Simulation summary

When Al-for-Si substitution near the SiO2/Si3N4 interface (layer: amorphous SiO2, distance from interface 2: 1.1 Å, bonded atoms: 1 N + 3 O) is calculated with hybrid DFT (HSE06) (remark: one site in one model; shallow levels aren't counted), the stable charge state at the a-Si3N4 VBM is 0.00 e and the q at EF = E_CBM of amorphous Si3N4 is -1 e.